Simulation summary

compound; case; theory; principal ¹⁴N hyperfine value (smallest in size) [MHz]; principal ¹⁴N hyperfine value (middle in size) [MHz]; principal ¹⁴N hyperfine value (largest in size) [MHz]; core-polarization part of the isotropic ¹⁴N hyperfine coupling [MHz]
beta-silicon nitride; Ta_i, charge +1, spin 1, about S6 symmetry, nucleus: N with 3 Si at 1.76 to 1.77 Å and 1 Ta at 2.41 Å, 2.41 Å from the atom with the most spin, mean of 6 alike; HSE06; -0.33; -0.68; -1.05; 0.15